Computed values

C8H5ClN2O2 (P21/c) was studied in r2SCAN+rVV10, where its electron mass (along b) equals 9.3 m_e and its electron mass (at 8° from the normal to the bc plane) equals 44 m_e.
Within r2SCAN, CaBaGeO4 (P21/m, monoclinic) is found to have an electron mass (along b) of 0.43 m_e, an electron mass (at 7° from [101]) of 0.50 m_e and an electron mass (at 20° from [10−1]) of 0.52 m_e.
SmSBr (Pmmn) was studied in r2SCAN+rVV10, where its electron mass (along a) equals 0.51 m_e, its electron mass (along c) equals 0.80 m_e and its electron mass (along b) equals 2.5 m_e.
Within r2SCAN+U, bismuth nickel niobium oxide (BiNiNbO5) (P-1, triclinic) is found to have an electron mass (at 13° from [11−1]) of 1.8 m_e, an electron mass (at 17° from [011]) of 3.4 m_e and an electron mass (at 12° from the normal to the bc plane) of 3.8 m_e.
Within r2SCAN, rhodium ruthenium fluoride (RhRuF6) (P312, trigonal) is found to have an electron mass (in the ab plane) of 26 m_e.
Within r2SCAN+U, MnCa2GeO6 (P21/c, monoclinic) is found to have an electron mass (along b) of 1.1 m_e, an electron mass (at 4° from the normal to the ab plane) of 1.2 m_e and an electron mass (at 4° from a) of 1.3 m_e.
C9H9BrO3 (P21, monoclinic) was studied in r2SCAN+rVV10, where its electron mass (along b) equals 3.0 m_e, its electron mass (at 13° from a) equals 5.0 m_e and its electron mass (at 13° from the normal to the ab plane) equals 12 m_e.
GaVMoO6 (P42nm) was studied in r2SCAN+U, where its electron mass (in the ab plane) equals 2.2 m_e and its electron mass (along c) equals 3.0 m_e.
Within r2SCAN+rVV10, SrH4P2O8 (P1, triclinic) is found to have an electron mass (at 15° from c) of 0.50 m_e, an electron mass (at 22° from [1−10]) of 0.51 m_e and an electron mass (at 25° from [110]) of 0.53 m_e.
CaCdSbI (R-3m) was studied in r2SCAN+rVV10, where its electron mass (in the ab plane) equals 0.12 m_e and its electron mass (along c) equals 31 m_e.
Within r2SCAN+rVV10, C14H24F4N4Ti (P-1, triclinic) is found to have an electron mass (along a) of 18 m_e.
Within r2SCAN+U+rVV10, alpha-chromium(III) oxyhydroxide (R3m, rhombohedral) is found to have an electron mass (in the ab plane) of 1.5 m_e and an electron mass (along c) of 2.1 m_e.
KGaPO4F (Pna21, orthorhombic) was studied in r2SCAN, where its electron mass (along c) equals 0.48 m_e, its electron mass (along a) equals 0.49 m_e and its electron mass (along b) equals 0.52 m_e.
Within r2SCAN+rVV10, cesium thulium tin chloride (CsTmSnCl6) (P312, trigonal) is found to have an electron mass (in the ab plane) of 2.4 m_e and an electron mass (along c) of 3.4 m_e.
Ac2ONF (P3m1, trigonal) was studied in r2SCAN, where its electron mass (in the ab plane) equals 0.34 m_e and its electron mass (along c) equals 0.38 m_e.
Within r2SCAN+U, NiSO4 (nickelous sulfate) (Pnma, orthorhombic) is found to have an electron mass (along a) of 5.6 m_e and an electron mass (along c) of 12 m_e.
Within r2SCAN, sodium rhenium sulfide (Na2Re3S6) (C2/c, monoclinic) is found to have an electron mass (along a) of 1.5 m_e, an electron mass (normal to the ab plane) of 2.2 m_e and an electron mass (along b) of 4.8 m_e.
Within r2SCAN+U+rVV10, rubidium magnesium vanadium bromide (RbMgVBr6) (C2, monoclinic) is found to have an electron mass (normal to the bc plane) of 4.3 m_e and an electron mass (along b) of 7.4 m_e.
PbTa3P6O24 (R3, rhombohedral) was studied in r2SCAN, where its electron mass (in the ab plane) equals 6.8 m_e and its electron mass (along c) equals 5.7 m_e.
Within r2SCAN+rVV10, CuSn2TeS3 (R-3m) is found to have an electron mass (in the ab plane) of 0.96 m_e and an electron mass (along c) of 0.97 m_e.
Within r2SCAN, Ra2NpO10P2 (C2/m, monoclinic) is found to have an electron mass (along b) of 2.8 m_e.
Within r2SCAN+U, CoCaAs2O7 (P21/c, monoclinic) is found to have an electron mass (at 5° from the normal to the bc plane) of 0.46 m_e, an electron mass (at 5° from c) of 0.49 m_e and an electron mass (along b) of 0.54 m_e.
Within r2SCAN+rVV10, C6H10N8O8Zn3 (P21/c, monoclinic) is found to have an electron mass (at 7° from [101]) of 4.3 m_e, an electron mass (along b) of 12 m_e and an electron mass (at 16° from [10−1]) of 22 m_e.
Pb4GeTeS4 (R3m, rhombohedral) was studied in r2SCAN+rVV10, where its electron mass (in the ab plane) equals 0.22 m_e and its electron mass (along c) equals 0.19 m_e.